Computed values

Crystal	Symmetry	System	Functional	Remark	γ_surf [J m⁻²]
Z-phase TaCrN	P4/nmm	(100) surface, 12.0 Å film	GGA-PBEsol	-	3.61
La2Pd2Sn(100) surface	P4/mbm	thickness t = 15.6 Å	GGA-PBEsol	-	1.25
Ti2PdZn(100) surface	I4/mmm	thickness t = 3.8 Å	PET-MAD-S 1.6 (machine-learned potential)	-	1.83
FeIr2Ni8(110) surface	C2/m	thickness t = 3.4 Å	HSE06 hybrid DFT	doubtful: it includes the strain energy of another functional's geometry	2.14
9R Li(0001) surface	-	thickness t = 22.3 Å	MEAM (force field)	-	0.37
InSb2Se(010) surface	P-1	thickness t = 14.0 Å	HSE06 hybrid DFT	doubtful: it includes the strain energy of another functional's geometry	-0.09
Ca2PdAu(110) surface	Fm-3m	thickness t = 7.5 Å	GGA-PBEsol	-	0.77
CaZnPH(11-20) surface	P6_3mc	thickness t = 7.9 Å	r²SCAN+rVV10	-	0.94